Cl₆Li₃Sc (P6₃/mcm, no. 193) by an optimally tuned hybrid => theoretical energy gap 6.9 eV
H₇K₂Si₂ (R3, no. 146) by DD-RSH-CAM => theoretical DD-RSH-CAM direct–fundamental gap difference Eg,dir − Eg 0.17 eV
CaHf2GeO7 (Cmcm), interstitial O by the study of a defect (r2SCAN, against HSE06's band edges) => ΔEf of the defect at midgap under optimal growth conditions for its formation 2.71 eV, formation energy of the interstitial with the Fermi level at midgap, referenced to the pure element 1.61 eV
pseudobrookite O₅Sc₂Ti, (023) surface by r2SCAN+rVV10 => surface energy 1.2 J/m^2
Ge₂Ni₃Sn (Immm, no. 71), slab: large by RPBE => Ead of H using RPBE -0.26 eV
GeMnO₆Te (P312, no. 149) by r2SCAN+U => largest site-resolved magnetic moment 4.35 μ_B, saturation magnetisation μ_0M_s 0.00 T, energy of the lowest non-ferromagnetic order relative to the ferromagnetic state -4 meV per magnetic atom
Ga2Al2GeSb2Te (C2), (110) surface by r2SCAN+rVV10 => surface energy 0.8 J/m^2
SSn₁₄Te₁₃ (R3, no. 146) by HSEsol => volume 31 Å³/atom
AlRe₃ScTa (P6₃mc, no. 186) by r²SCAN => net magnetic moment μ 0.0 μB per atom
Th3As5S (Pmmn), (001) surface by r²SCAN => Ead (intact H₂O, r2SCAN) -0.87 eV
Co₂InTh₂ (Cmmm, no. 65) by r²SCAN => volume 21 Å³/atom
Au₃O₄Zn (R-3m, no. 166) by r2SCAN+rVV10 => volume 18 Å³/atom
Al₁₀CuPtTi₃ (P4/mmm, no. 123) by r²SCAN => ρ 4.77 g/cm3, E_compound − E_competing phases 50 meV per atom, cohesive energy per atom 4.47 eV/atom, density of states at the Fermi energy 0.45 per eV per atom
Ge₂LaNi₂ (I4/mmm, no. 139) by r²SCAN => bulk modulus 113 GPa
CsGe₂PdRb (Pmma, no. 51) by r2SCAN+rVV10 => heat of formation -0.2 eV/atom
CMo (I4₁md, no. 109), (001) surface by LDA => surface energy 3.3 J/m^2